How well do first-principles methods describe Sb2Se2Te (R-3m)?

Lattice constant c: calculated: r²SCAN+rVV10 29.68 Å; rev-vdW-DF2 28.99 Å; PBE+D3(BJ) 28.57 Å; HSE06+D3 29.7 Å; r²SCAN+D3(BJ) 29.48 Å; rVV10 29.22 Å | experiment: 29.45 Å (tetradymite type); 29.5 Å (hexagonal, single crystal, approximate, end of single-phase solid solution range)
Lattice constant a: calculated: PBE+D3(BJ) 4.109 Å; r²SCAN+rVV10 4.116 Å; r²SCAN+D3(BJ) 4.113 Å; rev-vdW-DF2 4.151 Å; HSE06+D3 4.089 Å; rVV10 4.219 Å | experiment: 4.115 Å (tetradymite type); 4.105 Å (tetradymite type)